First-principles data

Formula & Space group & Theory & Result & experiment \\
\hline
Nb$_3$VWC$_5$ (niobium vanadium tungsten carbide) & R3m & r²SCAN & ρ 8.961 g/cm^3; average nearest-neighbor distance 2.182 Å; a 3.115 Å; lattice parameter c 37.94 Å; ⟨d$_{NN}$⟩ (Nb site, 6-fold coordination) 2.225 Å & - \\
silicon disulfide & P6$_3$/mmc & PBE+D3(BJ) & ρ 2.921 g/cm^3; average nearest-neighbor distance 2.356 Å; a 3.210 Å; lattice parameter c 11.74 Å; minimum nearest-neighbour distance for Si 2.356 Å & SiS2 (Ibam): density = 2020 kg/m³ (298 K) \\
MgZnGe$_2$O$_6$ & R3 & LDA & ρ 5.736 g/cm^3; average nearest-neighbor distance 1.887 Å; a 4.928 Å; lattice parameter c 13.66 Å; ⟨d$_{NN}$⟩ (Ge site, 6-fold coordination) 1.899 Å & - \\
Sn$_2$CGe & P-4m2 & PBEsol & ρ 6.176 g/cm^3; average nearest-neighbor distance 2.351 Å; a 3.910 Å; lattice parameter c 5.665 Å; ⟨d$_{NN}$⟩ (Sn site, 2-fold coordination) 2.280 Å & - \\
germania & I4$_1$/amd & PBE & ρ 5.330 g/cm^3; average nearest-neighbor distance 1.892 Å; a 3.765 Å; lattice parameter c 9.200 Å; ⟨d$_{NN}$⟩ (Ge site, 6-fold coordination) 1.915 Å & GeO2 (phase not stated): density = 4.228 g/cm³ (given as specific gravity) \\
Hf$_4$SSe$_5$Te$_2$ & Pm & PBE+D3(BJ) & ρ 7.717 g/cm^3; average nearest-neighbor distance 2.674 Å; a 6.323 Å; unit-cell parameter b 3.655 Å; lattice parameter c 13.00 Å; ∠(a, c) of the conventional cell 90.05 degrees & - \\
Hf$_2$TiO$_6$ (hafnium titanium oxide) & P-3m1 & PBEsol & ρ 9.164 g/cm^3; average nearest-neighbor distance 2.104 Å; a 3.516 Å; lattice parameter c 8.479 Å; ⟨d$_{NN}$⟩ (Ti site, 8-fold coordination) 2.099 Å & - \\
Co$_2$Pt$_2$GeSi$_3$ & Pm & PBEsol & ρ 10.30 g/cm^3; average nearest-neighbor distance 2.300 Å; a 5.297 Å; unit-cell parameter b 3.392 Å; lattice parameter c 5.969 Å; ∠(a, c) of the conventional cell 90.56 degrees & - \\